DFT results

## Zn4CdSe2Te3 (space group No. 8)
PET-OMAD-S (machine-learned potential) results
bulk modulus: 51 GPa

## Co3GaC (space group Pm-3m), S substituting for C, 1 in 7
HSEsol results
density of states within about 0.4 eV of the Fermi energy: 0.389 states/eV per atom

## Nb4Ta3C2N5 (space group No. 156)
LDA results
density of states within about 0.4 eV of the Fermi energy: 0.376 states/eV per atom

## MgPt6Bi (space group P4/mmm)
MS-PBEl results
density of states within about 0.4 eV of the Fermi energy: 0.520 states/eV per atom

## Pb2AlZr5 (space group No. 15), Ga dopant on an Al site (Ga_Al), substituted fraction x = 1/4
PBEsol results
density of states within about 0.4 eV of the Fermi energy: 0.952 states/eV per atom

## Fe5Sc (space group No. 191)
LDA+U+SOC results
net magnetic moment μ: 1.29 μ_B/atom

## B-V2O5 (space group C2/c), Sn substituting for V, 1 in 12
HSE06 results
remark: doubtful: it includes the strain energy of another functional's geometry
substitution energy E_sub: 5.41 eV

## VNb5 (space group No. 12), (100) surface, t_film = 9.7 Å
r2SCAN+SOC results
density of states within about 0.2 eV of the Fermi energy: 1.065 states/eV per atom